Simulation summary

We ran optB88-vdW//rev-vdW-DF2 on NH₃ on CH/Ru(0001) at a precoverage of 9.8 CH/nm² (1.02 nm² cell) (remark: the same calculation in rev-vdW-DF2 missed its lab check on clean surfaces) and found that its binding energy to the surface (negative if bound) is -1.05 eV and its change in adsorption energy relative to the clean surface (positive = weaker binding) is 0.12 eV. When CpH adsorbed on Al-terminated Al3Ta(110) is calculated with RPBE//rev-vdW-DF2 (remark: the same calculation in rev-vdW-DF2 missed its lab check), the binding energy to the surface (negative if bound) is -0.06 eV and the formation energy with CH₄(g) and H₂(g) as reference states is 6.44 eV. When RuCp2 adsorbed on TiN(111), with a full layer of NH in the places of the next N (coverage 1.08 per nm², intact) is calculated with vdW-DF2 (remark: not checked against measurements; an idealized termination), the ΔE_ads (negative means binding) is -0.52 eV. When WF₆ on α-cristobalite SiO₂ (101) with 4.9 CH₃ groups bonded to Si per square nanometre (coverage 0.61 per nm², intact) is calculated with HSE06-D3//r2SCAN+rVV10 (remark: not checked against measurements; at best metastable, as a reacted form is lower in r2SCAN+rVV10), the ΔE_ads (negative means binding) is -0.32 eV. When CH₃C(CH₂)CH₃_ads on rhodium (111) is calculated with r2SCAN+rVV10//rev-vdW-DF2 (remark: the same calculation in rev-vdW-DF2 missed its lab check; the slab's lower magnetic state isn't used), the binding energy to the surface (negative if bound) is -1.62 eV and the formation energy with CH₄(g) and H₂(g) as reference states is 2.08 eV. When H₂S precursor or reactant on a fluorinated monoclinic ZrO₂(1̄11) surface with 18.0 fluorine atoms per nm² (coverage 0.75 per nm², intact) is calculated with HSE06-D3//r2SCAN+rVV10 (remark: not checked against measurements; the surface is metastable, as it has a lower form; a bond of the surface opens), the ΔE_ads (negative means binding) is -0.74 eV. When SiHI₃ on Si-terminated tetragonal MoSi₂(112) is calculated with r2SCAN+rVV10//rev-vdW-DF2 (remark: the same calculation in rev-vdW-DF2 missed its lab check; a pose with a barely broken bond is lower; some starts fell apart, so it may be short-lived), the binding energy to the surface (negative if bound) is -0.77 eV and the reaction energy to form it from the gases HI, SiH₄ and H₂ is -2.88 eV. When AsH₃ on the bare CoSi₂(111) surface, terminated by a complete Si-Co-Si trilayer (coverage 0.91 per nm², intact) is calculated with rev-vdW-DF2 (remark: not checked against measurements), the ΔE_ads (negative means binding) is -1.00 eV. When EtCOOH adsorbed on amorphous Si2N2O with 1.7 NH2, 3.4 OH and 3.4 NH per nm² (coverage 0.85 per nm², intact) is calculated with ωB97M-V//r2SCAN+rVV10 (remark: not checked against measurements; one small patch, and a learned potential made the glass; the surface is metastable, as it has a lower form), the ΔE_ads (negative means binding) is -0.95 eV. When WF₆ on chlorine-terminated monoclinic HfO₂(1̄11) with terminal and bridging Cl densities of 2.3 and 6.9 per nm² (coverage 0.76 per nm², intact) is calculated with ωB97M-V//r2SCAN+rVV10 (remark: not checked against measurements), the ΔE_ads (negative means binding) is -0.33 eV. When NiCp2 adsorbed on bare Ge(100), with buckled dimers (p(2×2)) (coverage 0.78 per nm², intact) is calculated with r2SCAN+rVV10 (remark: this method missed its lab check; partly dissociated, with a bond stretched by over 18%), the ΔE_ads (negative means binding) is -2.05 eV. We ran r2SCAN+rVV10 on SiH2(NEt2)2 adsorbed on hydroxylated hexagonal La2O3(0001), with 10.0 OH per nm² (coverage 0.83 per nm², intact) (remark: not checked against measurements; one of several forms of this termination; the surface is metastable, as it has a lower form; a bond of the surface opens) and found that its ΔE_ads (negative means binding) is -1.45 eV. We ran RPBE-D3//r2SCAN+rVV10 on AlHMe2 adsorbed on Si(100)-(2×1), with one H on each dimer atom (coverage 0.85 per nm², intact) (remark: not checked against measurements; counts from the monomer, though the vapour can be largely dimers; at best metastable, as a reacted form is lower in r2SCAN+rVV10) and found that its ΔE_ads (negative means binding) is -0.57 eV. We ran rev-vdW-DF2 on Al(iBu)3 adsorbed on bare Cu(111) (coverage 0.67 per nm², intact) (remark: the same calculation in r2SCAN+rVV10 missed its lab check) and found that its ΔE_ads (negative means binding) is -1.40 eV. We ran rev-vdW-DF2 on cyclo[CH₂CH₂CH₂CH₂CH₂]/θ-CuAl₂(001) (Al-terminated) (remark: this method missed its lab check) and found that its binding energy to the surface (negative if bound) is -0.40 eV and its formation energy with CH₄(g) and H₂(g) as reference states is 3.06 eV. When Mo(C₆H₆)₂ adsorbate on dimerized Si₀.₅Ge₀.₅(100), 2×1 reconstruction, every dimer atom carrying exactly one H (coverage 0.82 per nm², intact) is calculated with RPBE-D3//r2SCAN+rVV10 (remark: not checked against measurements; the gap nearly closes, so it's sensitive to the cell and method; one random arrangement of the alloy), the ΔE_ads (negative means binding) is -0.57 eV. When Co(acac)2 adsorbed on Co/Si-terminated CoSi(100) (acac: acetylacetonate) is calculated with r2SCAN+rVV10//rev-vdW-DF2 (remark: the same calculation in rev-vdW-DF2 missed its lab check; may be bound too weakly, as this method favours another spin; the slab's lower magnetic state isn't used), the binding energy to the surface (negative if bound) is -2.81 eV and the energy of formation from Co(s), CH₄(g), H₂O(g) and H₂(g) is 9.56 eV. When NO_ads on iridium (111) is calculated with rev-vdW-DF2 (remark: this method missed its lab check), the binding energy to the surface (negative if bound) is -2.24 eV and the reaction energy to form it from the gases NH₃, H₂O and H₂ is 1.98 eV. When HMe-amd adsorbed on Ni(111) (HMe-amd: N,N'-dimethylacetamidine) is calculated with optB88-vdW//rev-vdW-DF2 (remark: the same calculation in rev-vdW-DF2 missed its lab check), the binding energy to the surface (negative if bound) is -1.64 eV and the reaction energy to form it from the gases CH₄, NH₃ and H₂ is 2.85 eV. We ran HSE06-D3//r2SCAN+rVV10 on BiCl3 adsorbed on hydroxylated α-Al2O3(0001), with 15.3 bridging OH per nm² (coverage 0.73 per nm², intact) (remark: not checked against measurements) and found that its ΔE_ads (negative means binding) is -2.23 eV. We ran r2SCAN+rVV10//rev-vdW-DF2 on SiI₄ on the Si-terminated C49-TiSi₂(021) surface (a < c < b) (remark: the same calculation in rev-vdW-DF2 missed its lab check; some starts fell apart, so it may be short-lived) and found that its binding energy to the surface (negative if bound) is -0.61 eV and its reaction energy to form it from the gases HI, SiH₄ and H₂ is -3.36 eV. When Al(CH₃)₂F_ads on molybdenum (321) is calculated with optB88-vdW//rev-vdW-DF2 (remark: the same calculation in rev-vdW-DF2 missed its lab check), the binding energy to the surface (negative if bound) is -2.31 eV and the energy of formation from Al(s), CH₄(g), HF(g) and H₂(g) is -2.65 eV. We ran RPBE//rev-vdW-DF2 on AlH3(N(CH3)3) adsorbed on Al-terminated RuAl(100) precovered with 22.3 Ru per nm² (1.07 nm² cell) (remark: the same calculation in rev-vdW-DF2 missed its lab check on clean surfaces; a bond is so stretched that an adsorbate may be little more than its pieces; the program warned about an electronic state; a pose with a barely broken bond is lower; an adsorbed state may be short-lived; it may split as it lands; the layer is metastable) and found that its binding energy to the surface (negative if bound) is -4.48 eV and its change in adsorption energy relative to the clean surface (positive = weaker binding) is -3.20 eV. When Pt(MeCp)Me3 adsorbed on AlN(0001), with NH2 on three in four of the top Al atoms and NH3 on the rest (coverage 1.00 per nm², intact) is calculated with ωB97M-V//r2SCAN+rVV10 (remark: not checked against measurements; the slab has an unscreened polarization field), the ΔE_ads (negative means binding) is -0.70 eV.